DFT-PBEsol gives Ti3Ta3Al2C4 (titanium tantalum aluminum carbide) (P-3m1) (+3% shear, axes [1-100] and [0001]) an average nearest-neighbour interatomic distance of 2.224 angstrom, a shortest Ta–neighbor distance in the first coordination shell of 2.128 angstrom and a longest center-to-vertex distance in the Ta coordination polyhedron of 2.228 angstrom.

DFT-PBE predicts that Co4HfZrSi4 (C2/m) (+3.6% shear strain between [001] and [010]) has an average nearest-neighbour interatomic distance of 2.358 angstrom, a shortest Hf–neighbor distance in the first coordination shell of 2.845 angstrom and a longest center-to-vertex distance in the Hf coordination polyhedron of 3.051 angstrom.

DFT-PBEsol predicts that Ti2NbC2N (I4mm) (at the lattice parameters of Ti2VC2N) has an average nearest-neighbour interatomic distance of 2.066 angstrom and a mean Nb-site bond distance (CN = 6) of 2.115 angstrom.

DFT-PBEsol predicts that ScRh3C (scandium rhodium carbide) (Pm-3m) (at the lattice parameters of ErRh3C) has an average nearest-neighbour interatomic distance of 2.227 angstrom and a mean Sc-site bond distance (CN = 12) of 2.908 angstrom.

DFT-PBEsol gives PtTi3SiGe3 (Pm) (at the lattice parameters of PtNi3SiGe3) an average nearest-neighbour interatomic distance of 2.454 angstrom and a mean Ti-site bond distance (CN = 10) of 2.591 angstrom.

DFT-PBE gives chromium arsenate (CrAsO4) (I-4) (remark: doubtful) an average nearest-neighbour interatomic distance of 1.744 angstrom.

rev-vdW-DF2 predicts that vanadium disulfide (VS2) (P6_3mc) (at the lattice parameters of SnS2) has an average nearest-neighbour interatomic distance of 2.463 angstrom and a mean V-site bond distance (CN = 6) of 2.463 angstrom.

DFT-PBEsol predicts that Zr3GeO8 (Amm2) (at the lattice parameters of Zr3HfO8) has an average nearest-neighbour interatomic distance of 1.982 angstrom and a mean Ge-site bond distance (CN = 4) of 1.932 angstrom.

DFT-PBEsol gives an ultrathin sheet of CdAs2SnS6 an average nearest-neighbour interatomic distance of 2.303 angstrom, a distance between the outermost atomic planes of 3.550 angstrom, an a-axis length of 6.467 angstrom and a mean As-site bond distance (CN = 4) of 2.244 angstrom.

r2SCAN+D3(BJ) gives ZrSSe (P21/m) (on the lattice of SnSSe) an average nearest-neighbour interatomic distance of 2.601 angstrom and a mean Zr-site bond distance (CN = 6) of 2.630 angstrom.

DFT (LDA) predicts that In4Ga2P3As3 (Cm) (under biaxial strain of +3% in the (001) plane, other dimensions fixed) has an average nearest-neighbour interatomic distance of 2.509 angstrom, a shortest As–neighbor distance in the first coordination shell of 2.492 angstrom and a longest center-to-vertex distance in the As coordination polyhedron of 2.641 angstrom.

DFT-PBE gives PtNiSi2 (platinum nickel silicide) (Pmc2_1) (+2% axial strain along [010] at fixed cross-section) an average nearest-neighbour interatomic distance of 2.353 angstrom, a shortest Pt–neighbor distance in the first coordination shell of 2.404 angstrom and a longest center-to-vertex distance in the Pt coordination polyhedron of 2.876 angstrom.

DFT-PBE gives BaHfAsBi (R3m) (at the lattice parameters of BaHfSbBi) an average nearest-neighbour interatomic distance of 3.061 angstrom and a mean As-site bond distance (CN = 3) of 2.860 angstrom.

DFT-r2SCAN gives MgSiP2 (P3m1) (on the lattice of MgSiAs2) an average nearest-neighbour interatomic distance of 2.337 angstrom and a mean P-site bond distance (CN = 4) of 2.499 angstrom.

DFT-PBE predicts that ordered Hf0.25Zr0.75S2 (P1) (-2.4% axial strain along [100] at fixed cross-section) has an average nearest-neighbour interatomic distance of 2.538 angstrom, a shortest Zr–neighbor distance in the first coordination shell of 2.495 angstrom and a longest center-to-vertex distance in the Zr coordination polyhedron of 2.694 angstrom.

DFT-PBEsol gives an ultrathin sheet of MoReS2Se2 (uniaxially strained in-plane by +4.5%, normal to a shortest lattice vector, remaining dimensions unchanged) an average nearest-neighbour interatomic distance of 2.428 angstrom, a distance between the outermost atomic planes of 3.364 angstrom, a shortest S–neighbor distance in the first coordination shell of 2.372 angstrom and a longest center-to-vertex distance in the S coordination polyhedron of 2.491 angstrom.